Simulation summary

Q: What does HSE give for a Si dangling bond (backed by two Si and one O) near the interface of SiO2 on Si(001) under 1.5% biaxial compression (0.8 Å into the Si from interface 2) (remark: one site in one model; this method missed its lab check)?
A: The 29Si isotropic hyperfine interaction at the main spin-bearing atom, charge state 0 is -463.4 MHz.

Q: What does HSE give for interstitial H at the interfaces of SiO<sub>2</sub> with both polar surfaces of 4H-SiC (1.6 Å into the amorphous SiO2 from interface 1, the Si face, (0001), of 4H-SiC against SiO2, bonded to 1 O at charge +1, bonded to 1 Si at charge -1) (remark: one site in one model; the H stays a proton, with its electrons on the stack's own atoms; this method missed its lab check)?
A: The 29Si isotropic hyperfine interaction at the main spin-bearing atom, charge state 0 is -31.5 MHz.